Computed values

compound; space group; method; remark; E_f [eV per atom]
zirconium platinum selenide Zr3Pt2Se10; C2/m, monoclinic; PET-MAD-S 1.6+D3(BJ) (machine-learned potential); -; -1.10
intermetallic ZrTa5Mo6; Immm, orthorhombic; r2SCAN meta-GGA; -; -0.14
intermetallic MgNbOsGa; F-43m, cubic; MACE-MPA-0 (machine-learned potential); -; -0.17
ordered Zn0.4Cd0.6Se0.1S0.1Te0.8; P1, triclinic; DFT-LDA; doubtful: it includes the strain energy of another functional's geometry; -0.33
La3In3Sc2O12; R3; r2SCAN meta-GGA; -; -3.01
intermetallic Hf2TiVMo8; P-4m2, tetragonal; PET-OMat-S (machine-learned potential); -; 0.01
ordered LaPd2In0.5Al0.5; P-3m1, trigonal; HSE06 hybrid DFT; doubtful: it includes the strain energy of another functional's geometry; -1.00
PoGa2Se4; I4/m; mBEEF; -; -0.46
beryllium zinc telluride BeZnTe2; Pmc21, orthorhombic; mBEEF; -; -0.48
zirconium oxide Zr3O; R-3c, rhombohedral; vdW-DF-cx; doubtful: it includes the strain energy of another functional's geometry; -1.54
intermetallic LaZr8; I4/mmm, tetragonal; PET-OMAD-S (machine-learned potential); -; 0.10
cesium copper selenide CsCuSe; Cmcm, orthorhombic; r²SCAN+rVV10+SOC; doubtful: it includes the strain energy of another functional's geometry; -0.82